With PBEsol+DMFT, we obtain for Fe_{Al} in L21 MnCo2Al (substitution level 1/8) a maximum dynamically screened moment of a d shell in the paramagnetic state of 3.243 μ_B and a largest instantaneous d-shell magnetic moment of 3.464 μ_B.

With PBEsol+DMFT, we obtain for V_{O}^0 (next to 2 Ni and 1 Te) in NiTeO4 [P-1, No. 2] (36 atoms per supercell) a maximum dynamically screened moment of a d shell in the paramagnetic state of 1.877 μ_B and a largest instantaneous d-shell magnetic moment of 1.914 μ_B.

Calculations on the (010) surface of TiW2AgAl5 [Fmm2] (6.7 Å film) with PBEsol+DMFT yield a maximum dynamically screened moment of a d shell in the paramagnetic state of 0.086 μ_B, a largest instantaneous d-shell magnetic moment of 1.598 μ_B and a mass enhancement factor of 1.021.

Calculations on Mn3Ga [P21/m, No. 11] with PBEsol+DMFT yield a maximum dynamically screened moment of a d shell in the paramagnetic state of 1.665 μ_B and a largest instantaneous d-shell magnetic moment of 2.533 μ_B.

Calculations on LaRhNiP2 [P4/nmm, No. 129] with PBEsol+DMFT yield a maximum dynamically screened moment of a d shell in the paramagnetic state of 0.120 μ_B, a largest instantaneous d-shell magnetic moment of 1.231 μ_B and a mass enhancement factor of 1.136.

With PBEsol+DMFT, we obtain for Al_{Fe} in FeIr3 [Pm-3m, No. 221] (substitution level 1/8) a maximum dynamically screened moment of a d shell in the paramagnetic state of 1.559 μ_B and a largest instantaneous d-shell magnetic moment of 2.311 μ_B.

Calculations on Co_{Cu} in stannite-type Cu2CdSnSe4 (substitution level 1/8) with PBEsol+DMFT yield a maximum dynamically screened moment of a d shell in the paramagnetic state of 1.920 μ_B and a largest instantaneous d-shell magnetic moment of 1.986 μ_B.

Calculations on MnRu2As [P4/mmm, No. 123] with PBEsol+DMFT yield a maximum dynamically screened moment of a d shell in the paramagnetic state of 3.460 μ_B and a largest instantaneous d-shell magnetic moment of 3.645 μ_B.